{"compound": "adsorbate-free Ru(0001)", "system": "surface Ru atom (bonded to 9 Ru, and to Cl and Hf of the adsorbate; level with the adsorbate-free surface's top heavy atom) beside reacted HfCp2Cl2 (split into C10H10ClHf (on Ru) and Cl (on Ru)), coverage 0.99 per nm²", "method": "r2SCAN on r2SCAN+rVV10 geometries", "remark": "other products may be lower", "atoms-in-molecules (AIM) charge on Ru in the ground state [e]": 0.03, "Ru Bader charge (core-hole state, incl. hole charge) [e]": -0.24}
{"compound": "bare RuAl(110)", "system": "surface Ru atom (bonded to 6 Al and 4 Ru, and to Mo of the adsorbate; level with the adsorbate-free surface's top heavy atom) beside reacted MoOCl4 (split into Cl3MoO (on Al and Ru) and Cl (on Al and Ru)), coverage 1.00 per nm²", "method": "r2SCAN on r2SCAN+rVV10 geometries", "remark": "other products may be lower", "atoms-in-molecules (AIM) charge on Ru in the ground state [e]": -1.54, "Ru Bader charge (core-hole state, incl. hole charge) [e]": -1.52}